Calculated properties

| Compound | Space group | System | Method | Result |
|---|---|---|---|---|
| Sn2S2SeTe | P3m1, no. 156 | uniaxial [1-100] strain of -1% | r²SCAN+D3(BJ) | mean transverse strain ε_trans 0.314 % |
| SnSiO4 | P-421m | - | DD-PBE0 | calculated VBM–CBM gap 4.97 eV |